Computed values

compound & symmetry & method & remark & E_f [eV/atom] & expt. \\
\hline
CdIn4P4Se & No. 160 & r²SCAN+D3(BJ)-ATM & - & -0.43 & - \\
K2LiSb & No. 216 & optB88-vdW & - & -0.49 & - \\
ordered CdS0.75Te0.25 & No. 8 & PBEsol & - & -0.54 & - \\
ZrSi (zirconium monosilicide) & No. 63 & PBEsol & - & -0.53 & ZrSi (phase not stated): formation enthalpy -149.5 kJ/mol, or -0.7747 eV/atom \\
Cd3ZnS2Te2 & R3m & r²SCAN+rVV10 & - & -0.66 & - \\
MgBeCu2F8 & No. 2 & MS2 & doubtful: it includes the strain energy of another functional's geometry & -2.41 & - \\
Ca2AuAg & No. 123 & PET-OMAD-S (machine-learned potential) & - & -0.52 & - \\
K2Ca2IBr5 & No. 38 & mBEEF & - & -2.20 & - \\
Cs2Hg3Ti2S8 & P-1 & MACE-MPA-0 (machine-learned potential) & - & -0.86 & - \\
HfTaSi2CGe3 & Cm & PBEsol & - & 0.08 & - \\
Zr2TaN3 & No. 71 & LDA & doubtful: it includes the strain energy of another functional's geometry & -2.14 & - \\
ordered GaSe0.25S0.75 & No. 8 & rVV10 & - & -0.69 & - \\